First-principles data

- FeVF5 in No. 136: hybrid DFT (HSE06) HSE06-calculated average altermagnetic (AM) splitting of opposite-spin bands 0.012 eV
- ScOsO4 in No. 113: hybrid DFT (HSE06) HSE06-calculated average altermagnetic (AM) splitting of opposite-spin bands 0.108 eV
- Mn2TiO5 in No. 9: a test of r2SCAN+U's magnetic order (no splitting calculated) (remark: not an altermagnet) HSE06-calculated average altermagnetic (AM) splitting of opposite-spin bands 0.000 eV
- Mn3VTe4 in No. 194: hybrid DFT (HSE06) HSE06-calculated average altermagnetic (AM) splitting of opposite-spin bands 0.055 eV
- CaMnNbN3 in No. 9: hybrid DFT (HSE06) HSE06-calculated average altermagnetic (AM) splitting of opposite-spin bands 0.079 eV
- manganese dioxide (MnO2) in No. 60: hybrid DFT (HSE06) HSE06-calculated average altermagnetic (AM) splitting of opposite-spin bands 0.062 eV
- Co2Fe6VO8(PO4)3 in No. 1: a test of r2SCAN+U's magnetic order (no splitting calculated) (remark: not an altermagnet) HSE06-calculated average altermagnetic (AM) splitting of opposite-spin bands 0.000 eV
- cobalt monoxide (CoO) in No. 194: a study of an altermagnet's splitting in HSE06 (with r2SCAN+U's k-mesh correction) (remark: from a coarse k-mesh) HSE06-calculated average altermagnetic (AM) splitting of opposite-spin bands 0.068 eV
- trivanadium pentoxide (V3O5) in No. 9: a test of r2SCAN+U's magnetic order (no splitting calculated) HSE06-calculated average altermagnetic (AM) splitting of opposite-spin bands 0.000 eV
- Mn5TeCl9 in No. 18: a study of an altermagnet's splitting in HSE06 (with r2SCAN+rVV10's k-mesh correction) (remark: from a coarse k-mesh) HSE06-calculated average altermagnetic (AM) splitting of opposite-spin bands 0.108 eV
- NaFeMoO5 in No. 15: hybrid DFT (HSE06) HSE06-calculated average altermagnetic (AM) splitting of opposite-spin bands 0.049 eV
- GdBiO3 in No. 148: a test of r2SCAN's magnetic order (no splitting calculated) (remark: not an altermagnet) HSE06-calculated average altermagnetic (AM) splitting of opposite-spin bands 0.000 eV
- ScCrS3 in No. 182: a study of an altermagnet's splitting in HSE06 (with r2SCAN's k-mesh correction) (remark: from a coarse k-mesh) HSE06-calculated average altermagnetic (AM) splitting of opposite-spin bands 0.038 eV
- Cu2O3 in R-3c: a study of an altermagnet's splitting in HSE06 (with r2SCAN+U's k-mesh correction) (remark: from a coarse k-mesh) HSE06-calculated average altermagnetic (AM) splitting of opposite-spin bands 0.081 eV
- CoV2O5 in No. 15: a test of r2SCAN+U's magnetic order (no splitting calculated) (remark: not an altermagnet) HSE06-calculated average altermagnetic (AM) splitting of opposite-spin bands 0.000 eV
- chromium(II,III) oxide (Cr3O4) in No. 141: hybrid DFT (HSE06) HSE06-calculated average altermagnetic (AM) splitting of opposite-spin bands 0.030 eV